First-principles data

rev-vdW-DF2 predicts that a single Ir-for-Ru substitution in the terminating Al/Ru plane of RuAl(110) has a signed vertical distance of Ir above the clean slab's top atoms of -0.07 Å, an Ir off-centering distance of 0.05 Å, a distance from the iridium atom to its nearest aluminum neighbor of 2.56 Å, a distance from the iridium atom to its nearest ruthenium neighbor of 2.96 Å, a Bader charge of the iridium atom of -2.20 e and a Δr_max (host atoms) of 0.02 Å.